| Crystal | Space group | Functional | Remark | ΔE$_{mix}$ vs. R$\bar{3}$ ZnTiO$_{3}$ and R$\bar{3}$ HgTiO$_{3}$ [meV/atom] |
|---|---|---|---|---|
| ZnHgTi$_{2}$O$_{6}$ | R3, No. 146 | CAM-B3LYP | doubtful: the cell and its end members may not have kept one structure | 19.45 |